Calculated properties

Task: estimate the r²SCAN result for a P substitutional on Ti (PTi) in rock-salt TiC (remark: not checked against measurements).
Answer: elastic dipole P, with Pij = P δij (positive for expansion of the host) -5.7 eV